Simulation summary

Compound & Symmetry & Case & Theory & Shortest He-Si interatomic distance [Å] & Shortest He-Ni interatomic distance [Å] & off-center displacement of He from the vacancy at the nearest ideal Si site [Å] & Jump length of He [Å] \\
\hline
NiSi2 & Fm-3m & He migration by the interstitial mechanism, on the way He takes a site of Si and pushes that atom out, at the highest saddle for diffusion in three dimensions, He next to 4 Si and 3 Ni, host Si displaced off the lattice sites & r2SCAN meta-GGA & 2.22 & 2.24 & 0.97 & 2.24 \\